Relaxed structures from a DFT study of one triplet O2 molecule in amorphous Hf2Si2O5N2

They can include metastable forms, forms that only their symmetry keeps from distorting, and reference structures, such as a clean host or a free molecule. Many lattices were held, and may come from another functional. Learned potentials proposed many of the starting structures, and made any amorphous part.

A cell of the film with one added O2 (20 Hf, 20 N, 52 O and 20 Si atoms, net moment 2 μB), relaxed in r2SCAN+rVV10:
112
Lattice="10.6183 -0.4815 -0.1056 -0.5127 11.6139 -0.2839 -0.089 -0.2561 11.6091" pbc="T T T"
Si 7.162 9.539 -0.258
O 2.131 4.388 -0.091
O 1.242 11.424 -0.061
Hf 5.923 0.924 0.021
Hf 1.292 7.54 0.1
N 10.389 2.759 0.343
O 7.45 2.159 0.397
N 6.126 10.664 0.503
O 3.751 11.3 0.65
Si 2.929 0.664 0.921
O 4.462 3.931 0.888
Si 0.85 4.424 0.931
O 8.388 9.243 0.882
Si 5.548 5.147 0.959
O 0.536 9.149 1.119
O 0.372 5.967 1.223
O 4.335 8.767 1.405
Si 4.789 10.298 1.479
O 6.863 4.482 1.618
Si 7.159 2.9 1.802
O 9.191 0.109 1.926
O 5.069 6.294 1.991
O 2.491 7.077 2.058
Hf 9.965 1.875 2.213
O 5.841 2.006 2.225
Si 8.404 10.237 2.214
Si 4.054 7.519 2.414
N 2.721 1.223 2.491
N 1.333 4.056 2.504
Si 0.372 9.213 2.728
O 8.379 2.795 2.86
O 9.883 9.929 2.911
O 4.682 10.924 3
Si 2.095 2.714 3.224
O -0.332 7.776 3.211
O 7.198 9.95 3.202
Hf 1.07 5.998 3.414
N 1.721 9.855 3.485
Hf 4.633 1.411 3.694
N 0.645 1.96 3.855
N 3.568 3.172 4.003
N 4.449 7.888 4.013
O 7.786 6.799 4.188
Hf 1.477 0.125 4.277
O 6.568 4.349 4.272
Si 9.358 6.856 4.507
Hf 6.095 10.855 4.671
O 1.752 7.418 4.755
N 10.121 5.353 4.851
Hf 5.891 6.687 4.856
O 6.007 1.09 5.006
O 7.2 3.614 5.032
Hf 2.864 9.082 4.988
O 1.98 4.951 5.087
O 3.102 0.708 5.333
Si 3.387 4.123 5.382
O -0.204 11.302 5.546
O 9.752 8.016 5.564
O 8.344 -0.12 5.654
N 4.608 5.249 5.815
N 4.624 10.053 5.99
Hf 9.72 3.702 6.242
Si 9.749 0.187 6.338
O 10.08 1.753 6.383
Hf 1.399 6.46 6.526
O 3.002 3.076 6.604
N 6.135 7.612 6.639
O 1.737 9.722 6.643
Si 3.193 1.474 6.829
N 3.396 7.631 6.95
Si 4.819 8.625 6.874
Hf -0.226 9.672 7.131
O 8.135 3.788 7.334
Si 4.241 6.087 7.256
O 4.631 1.185 7.461
O 9.269 10.99 7.496
N 0.218 5.114 7.718
O 2.779 5.448 7.746
O 2.017 0.969 7.804
O 6.775 10.296 7.777
O 0.768 7.814 7.941
O 8.831 7.84 8.145
Hf 5.32 -0.404 8.371
O 5.226 5.874 8.544
O 4.705 9.061 8.503
Hf 6.998 8.464 8.654
Hf 2.479 8.968 8.692
Si 8.017 3.549 8.972
Hf 9.912 6.257 8.977
O 0.565 10.133 9.131
O 3.027 10.906 9.08
Hf 1.757 4.448 9.178
Hf 8.437 -0.029 9.293
O 6.418 3.55 9.298
N 8.841 2.13 9.418
Si 5.277 4.644 9.635
O 8.61 4.939 9.605
Hf 1.817 0.574 9.733
O 1.009 2.629 9.65
N 6.426 0.427 9.818
N 3.767 3.891 9.761
N 8.087 9.813 10.082
O 0.892 5.92 10.18
N 10.368 0.117 10.392
Si 10.188 1.813 10.39
O 2.472 8.112 10.445
O -0.411 8.043 10.624
O 6.421 8.027 10.562
Hf 10.069 9.628 10.832
O 5.671 5.377 11.055
N 3.299 1.514 11.284
Si 3.415 3.215 11.269

A cell of the film with one added O2 (20 Hf, 20 N, 52 O and 20 Si atoms, net moment 2 μB), relaxed in r2SCAN+rVV10:
112
Lattice="10.6183 -0.4815 -0.1056 -0.5127 11.6139 -0.2839 -0.089 -0.2561 11.6091" pbc="T T T"
Si 7.164 9.591 -0.267
O 2.124 4.397 -0.107
O 1.237 11.389 -0.06
Hf 5.952 0.969 0.07
Hf 1.27 7.54 0.084
N 10.37 2.766 0.363
O 7.439 2.258 0.491
O 8.446 6.299 0.453
N 6.139 10.699 0.525
O 3.766 11.335 0.657
O 8.443 9.387 0.842
Si 2.91 0.655 0.919
O 4.434 3.848 0.881
Si 0.853 4.421 0.927
Si 5.489 5.087 0.988
O 0.502 9.133 1.114
O 0.386 5.965 1.223
O 7.861 6.844 1.381
O 4.327 8.793 1.383
Si 4.791 10.316 1.483
Si 7.114 2.905 1.945
O 6.698 4.464 1.863
O 4.934 6.291 1.887
O 9.129 0.206 2.057
O 2.444 7.147 2.056
Si 8.403 10.293 2.237
O 5.84 1.923 2.279
Hf 9.934 1.959 2.285
Si 4.024 7.547 2.388
N 2.7 1.211 2.494
N 1.351 4.064 2.498
Si 0.363 9.214 2.725
O 9.895 9.962 2.896
O 8.342 2.851 3.004
O 4.681 10.899 3.02
Si 2.108 2.719 3.218
O -0.351 7.782 3.215
O 7.205 9.905 3.204
Hf 1.098 6.014 3.398
N 1.715 9.863 3.475
Hf 4.617 1.367 3.746
N 0.652 2 3.882
N 3.593 3.162 3.983
N 4.45 7.882 3.988
O 7.785 6.649 4.232
Hf 1.461 0.133 4.26
Si 9.363 6.81 4.511
Hf 6.104 10.831 4.685
N 10.175 5.329 4.831
O 1.741 7.443 4.757
Hf 5.898 6.713 4.882
O 6.01 1.06 5.036
Hf 2.866 9.091 4.976
O 2.066 4.988 5.055
O 3.09 0.694 5.339
Si 3.445 4.117 5.36
O -0.193 11.275 5.544
O 8.365 -0.139 5.633
O 9.719 7.989 5.562
N 4.695 5.215 5.813
N 4.613 10.051 5.997
Hf 9.757 3.657 6.192
Si 9.762 0.162 6.335
O 10.122 1.717 6.393
Hf 1.415 6.439 6.506
O 3.027 3.073 6.575
N 6.156 7.647 6.645
O 1.741 9.705 6.642
Si 3.191 1.473 6.831
N 3.418 7.6 6.943
Si 4.815 8.628 6.883
Hf -0.233 9.652 7.119
O 8.114 3.691 7.191
Si 4.262 6.056 7.257
O 4.624 1.179 7.472
O 9.266 10.969 7.493
N 0.22 5.091 7.686
O 2.794 5.413 7.719
O 2.009 0.989 7.806
O 6.756 10.321 7.772
O 0.768 7.798 7.918
O 8.833 7.865 8.138
Hf 5.316 -0.394 8.401
O 4.699 9.063 8.512
O 5.223 5.865 8.569
Hf 7 8.482 8.662
Hf 2.471 8.967 8.682
Si 7.997 3.524 8.845
Hf 9.91 6.261 8.938
O 0.555 10.129 9.115
O 3.011 10.902 9.081
O 6.401 3.509 9.18
Hf 1.746 4.444 9.163
Hf 8.431 -0.009 9.277
N 8.838 2.145 9.395
O 8.554 4.95 9.431
Si 5.289 4.594 9.622
Hf 1.795 0.57 9.729
O 0.989 2.638 9.655
N 3.761 3.872 9.751
N 6.427 0.443 9.855
N 8.075 9.827 10.049
O 0.855 5.906 10.166
N 10.349 0.127 10.407
Si 10.168 1.827 10.4
O 2.459 8.093 10.427
O -0.419 8.048 10.598
O 6.428 8.052 10.587
Hf 10.057 9.626 10.827
O 5.742 5.229 11.075
Si 3.384 3.19 11.247
N 3.235 1.5 11.266

A cell of the film with one added O2 (20 Hf, 20 N, 52 O and 20 Si atoms, net moment 2 μB), relaxed in r2SCAN+rVV10:
112
Lattice="10.6183 -0.4815 -0.1056 -0.5127 11.6139 -0.2839 -0.089 -0.2561 11.6091" pbc="T T T"
Si 7.133 9.553 -0.267
Si 3.571 3.658 -0.108
Hf 5.867 0.974 -0.001
O 2.065 4.321 -0.018
O 1.809 -0.083 0.087
Hf 1.327 7.551 0.093
N 10.303 2.766 0.334
O 7.345 2.27 0.411
N 6.106 10.701 0.489
O 3.724 11.321 0.65
Si 2.94 0.74 0.901
O 8.284 9.167 0.906
Si 0.764 4.422 0.954
O 0.515 9.163 1.085
O 4.411 4.216 1.154
Si 5.666 5.245 1.167
O 0.366 5.989 1.225
O 4.321 8.782 1.396
Si 4.768 10.319 1.46
O 9.294 0.051 1.807
Si 7.066 2.848 1.901
O 6.84 4.453 1.942
O 2.544 7.032 2.043
Hf 9.905 1.872 2.225
O 5.714 1.951 2.161
O 5.262 6.45 2.174
Si 8.377 10.227 2.162
Si 4.061 7.567 2.447
N 2.569 1.194 2.472
N 1.217 4.033 2.534
Si 0.329 9.154 2.697
O 9.829 9.858 2.884
O 8.253 2.59 2.966
O 4.634 10.898 2.994
Si 2.003 2.695 3.241
O -0.354 7.72 3.198
O 7.196 10.063 3.202
Hf 1.069 5.986 3.441
N 1.673 9.805 3.438
Hf 4.537 1.362 3.658
N 0.551 1.962 3.893
N 3.508 3.138 3.962
Hf 1.343 0.071 4.145
N 4.393 7.913 4.056
O 7.764 6.681 4.194
Si 9.34 6.786 4.512
Hf 6.076 10.933 4.652
N 10.129 5.295 4.835
Hf 5.851 6.646 4.773
O 1.734 7.419 4.788
O 5.995 1.167 4.886
Hf 2.827 9.111 4.961
O 2.048 4.944 5.103
O 3 0.589 5.175
Si 3.432 4.058 5.375
O 9.689 7.99 5.535
O -0.283 11.258 5.475
O 8.279 -0.051 5.735
N 4.709 5.152 5.796
N 4.666 10.004 5.946
Si 9.741 0.179 6.335
Hf 9.805 3.687 6.276
O 10.121 1.731 6.425
O 3.031 2.938 6.529
Hf 1.56 6.413 6.566
N 6.042 7.472 6.64
O 1.743 9.721 6.625
Si 3.105 1.308 6.675
Si 4.798 8.585 6.83
N 3.401 7.574 6.955
O 4.585 0.878 7.114
Hf -0.235 9.646 7.076
O 8.164 3.804 7.292
Si 4.437 6.088 7.252
O 9.262 10.94 7.47
O 1.904 0.805 7.634
N 0.337 5.099 7.738
O 2.975 5.347 7.756
O 6.78 10.209 7.789
O 0.789 7.815 7.894
Hf 4.819 11.147 8.041
O 8.831 7.805 8.138
O 4.672 9.054 8.46
O 5.362 6.006 8.646
Hf 6.988 8.39 8.65
Hf 2.471 8.984 8.671
Si 8.046 3.575 8.939
Hf 9.983 6.253 8.949
O 3.429 2.166 8.995
O 3.031 10.943 9.05
O 4.673 2.082 9.068
O 0.567 10.143 9.084
Hf 1.892 4.471 9.249
Hf 8.452 -0.061 9.265
O 6.464 3.7 9.348
N 8.818 2.122 9.382
Hf 1.814 0.611 9.631
O 1.008 2.667 9.638
O 8.7 4.93 9.584
N 6.437 0.386 9.791
Si 5.425 4.856 9.831
N 3.861 4.311 10.115
N 8.106 9.794 10.094
O 0.965 5.937 10.188
N 10.374 0.134 10.314
Si 10.172 1.834 10.36
O 2.481 8.166 10.44
O 6.354 8.066 10.546
O -0.363 8.056 10.586
Hf -0.512 10.134 10.88
O 5.974 5.425 11.278
N 3.51 1.678 11.473

A cell of the film with one added O2 (20 Hf, 20 N, 52 O and 20 Si atoms, net moment 2 μB), relaxed in r2SCAN+rVV10:
112
Lattice="10.6183 -0.4815 -0.1056 -0.5127 11.6139 -0.2839 -0.089 -0.2561 11.6091" pbc="T T T"
Si 7.106 9.598 -0.205
O 2.06 4.488 -0.075
O 1.276 11.396 -0.085
Hf 5.701 1.08 -0.016
Hf 1.282 7.518 0.087
O 7.134 2.455 0.279
N 10.326 2.77 0.303
N 6.053 10.769 0.494
Si 0.759 4.447 0.924
O 4.212 -0.18 1.023
Si 2.815 0.711 1.006
O 4.36 4.148 1.034
Si 5.581 5.222 1.028
O 8.177 9.188 1.021
O 0.496 9.132 1.085
O 0.302 5.99 1.227
O 4.2 8.896 1.403
Si 4.746 10.394 1.505
O 9.285 0.101 1.792
Si 6.992 2.919 1.825
O 5.148 6.526 1.845
O 6.715 4.515 1.944
O 2.484 7.066 2
O 5.685 1.951 2.123
Hf 9.914 1.905 2.219
Si 8.386 10.298 2.207
Si 4.022 7.594 2.357
N 1.225 4.039 2.495
N 2.516 1.2 2.569
Si 0.342 9.201 2.698
O 8.226 2.648 2.828
O 9.863 9.925 2.868
O 4.645 10.94 3.059
O -0.348 7.767 3.201
Si 1.973 2.732 3.288
O 7.254 10.235 3.316
Hf 1.055 6.001 3.414
N 1.684 9.848 3.46
Hf 4.531 1.408 3.674
N 0.514 2.019 3.949
N 3.492 3.178 3.973
N 4.414 7.866 3.973
Hf 1.399 0.115 4.23
O 7.756 6.722 4.178
Si 9.337 6.795 4.482
O 1.782 7.409 4.74
Hf 6.097 11.069 4.735
N 10.115 5.292 4.758
Hf 5.86 6.684 4.805
O 6.026 1.302 4.858
Hf 2.887 9.112 4.941
O 1.986 4.911 5.134
O 3.046 0.669 5.256
Si 3.419 4.085 5.393
O -0.307 11.238 5.471
O 9.714 7.946 5.555
N 4.68 5.201 5.772
O 8.274 0.09 5.885
N 4.689 10.021 5.947
Hf 9.901 3.631 6.172
Si 9.79 0.191 6.381
O 10.281 1.704 6.508
Hf 1.551 6.465 6.53
O 3.111 2.996 6.599
O 1.757 9.704 6.594
N 6.02 7.466 6.687
Si 3.243 1.372 6.785
N 3.404 7.624 6.94
Si 4.815 8.634 6.867
O 4.741 0.912 7.128
Hf -0.2 9.623 7.075
O 8.242 3.667 7.156
Si 4.426 6.128 7.23
O 9.335 10.884 7.474
O 2.038 0.837 7.722
N 0.315 5.114 7.678
O 2.936 5.423 7.74
O 6.801 10.219 7.83
O 0.775 7.804 7.903
O 8.812 7.826 8.147
Hf 5.363 -0.398 8.442
O 4.7 9.068 8.493
O 5.301 5.904 8.622
Hf 6.984 8.419 8.712
Hf 2.48 8.951 8.686
Si 8.051 3.493 8.797
Hf 9.927 6.25 8.913
O 3.753 1.983 9.114
O 6.44 3.55 9.086
Hf 1.801 4.503 9.149
O 0.611 10.109 9.095
O 3.051 10.862 9.116
Hf 8.618 -0.102 9.276
N 8.839 2.077 9.353
O 8.626 4.887 9.438
O 4.922 1.4 9.618
O 1.039 2.695 9.612
Hf 1.955 0.649 9.716
Si 5.409 4.644 9.666
N 3.833 4.016 9.94
N 6.681 0.143 10.003
O 0.879 5.93 10.143
N 8.13 9.783 10.162
N 10.474 0.14 10.319
Si 10.216 1.833 10.337
O 2.471 8.08 10.429
O -0.415 8.021 10.588
O 6.336 8.101 10.601
Hf -0.463 10.089 10.86
O 5.928 5.224 11.109
Si 3.353 3.335 11.44
N 3.17 1.659 11.521

A cell of the film with one added O2 (20 Hf, 20 N, 52 O and 20 Si atoms, net moment 2 μB), relaxed in r2SCAN+rVV10:
112
Lattice="10.6183 -0.4815 -0.1056 -0.5127 11.6139 -0.2839 -0.089 -0.2561 11.6091" pbc="T T T"
Si 7.122 9.509 -0.182
O 2.088 4.359 -0.018
O 1.201 11.391 0.012
Hf 5.895 0.905 0.115
Hf 1.239 7.5 0.171
N 10.332 2.731 0.416
O 7.392 2.172 0.523
N 6.091 10.636 0.584
O 3.719 11.283 0.724
O 8.361 9.223 0.947
Si 2.887 0.633 0.998
O 4.422 3.885 0.964
Si 0.803 4.389 1.001
Si 5.514 5.096 1.037
O 0.503 9.124 1.18
O 0.321 5.931 1.296
O 4.274 8.748 1.465
Si 4.747 10.27 1.553
O 6.773 4.452 1.823
O 9.149 0.092 1.997
Si 7.093 2.869 1.955
O 5.003 6.284 1.996
O 2.436 7.056 2.127
Hf 9.902 1.863 2.3
O 5.788 1.951 2.346
Si 8.372 10.216 2.28
Si 4.004 7.494 2.469
N 2.677 1.181 2.573
N 1.287 4.02 2.573
Si 0.347 9.189 2.789
O 8.314 2.748 3.014
O 9.857 9.909 2.97
O 4.639 10.874 3.08
Si 2.047 2.677 3.295
O -0.356 7.757 3.274
O 7.17 9.918 3.265
Hf 1.02 5.963 3.485
N 1.689 9.826 3.558
Hf 4.573 1.355 3.805
N 0.593 1.927 3.923
N 3.513 3.133 4.087
N 4.42 7.848 4.071
O 7.748 6.872 4.228
Hf 1.425 0.09 4.349
Si 9.316 6.845 4.559
O 6.959 4.435 4.738
Hf 6.062 10.783 4.75
O 1.74 7.367 4.821
N 10.059 5.327 4.885
Hf 5.871 6.662 4.927
O 5.938 0.99 5.115
Hf 2.832 9.047 5.059
O 1.889 4.886 5.179
O 6.425 3.458 5.268
O 3.045 0.673 5.419
Si 3.32 4.089 5.46
O 9.744 7.971 5.641
O -0.247 11.251 5.619
O 8.305 -0.157 5.726
N 4.534 5.232 5.87
N 4.577 10.009 6.07
Hf 9.743 3.657 6.271
Si 9.712 0.146 6.41
O 10.078 1.703 6.449
Hf 1.372 6.444 6.603
O 2.957 3.042 6.692
N 6.089 7.573 6.718
O 1.702 9.68 6.715
Si 3.141 1.438 6.915
N 3.353 7.598 7.034
Si 4.775 8.588 6.959
Hf -0.263 9.639 7.206
O 8.116 3.691 7.306
Si 4.202 6.053 7.328
O 4.579 1.149 7.548
O 9.226 10.951 7.569
N 0.183 5.086 7.776
O 2.739 5.418 7.824
O 1.965 0.929 7.886
O 6.728 10.265 7.851
O 0.728 7.782 8.023
O 8.791 7.819 8.211
Hf 4.767 11.18 8.173
O 5.186 5.833 8.619
O 4.667 9.027 8.587
Hf 6.959 8.431 8.735
Hf 2.438 8.937 8.772
Si 7.975 3.494 8.951
Hf 9.868 6.226 9.036
Hf 1.716 4.416 9.25
O 0.525 10.099 9.208
O 2.985 10.873 9.162
O 6.37 3.489 9.258
Hf 8.395 -0.061 9.362
N 8.799 2.096 9.468
O 8.536 4.903 9.575
O 0.963 2.601 9.726
Si 5.257 4.58 9.687
Hf 1.77 0.543 9.817
N 3.732 3.859 9.839
N 6.387 0.398 9.909
N 8.041 9.779 10.151
O 0.828 5.876 10.253
N 10.319 0.088 10.469
Si 10.137 1.786 10.459
O 2.425 8.062 10.515
O 10.153 7.524 10.592
O 6.382 7.99 10.645
Hf 10.026 9.594 10.907
O 5.718 5.249 11.121
Si 3.371 3.183 11.344
N 3.245 1.485 11.361
